{"compound": "Fe9NiPt2", "space_group": "P4/mmm, #123", "method": "EAM (force field)", "remark": "doubtful: it relaxed to a cell whose proportions differ from the given one's by over 8%", "c44 [GPa]": 125.1, "Voigt-Reuss-Hill Poisson ratio ν_VRH": 0.322, "longitudinal acoustic velocity (polycrystalline average) [km/s]": 5.290, "transverse wave speed c_T in a polycrystalline solid [km/s]": 2.711, "Debye temperature from elastic constants [K]": 400.0}
{"compound": "Sb4TeSe", "space_group": "P-3m1", "method": "SevenNet-0 (machine-learned potential)", "c44 [GPa]": 10.67, "Voigt-Reuss-Hill Poisson ratio ν_VRH": 0.349, "longitudinal acoustic velocity (polycrystalline average) [km/s]": 2.877, "transverse wave speed c_T in a polycrystalline solid [km/s]": 1.385, "Debye temperature from elastic constants [K]": 147.3}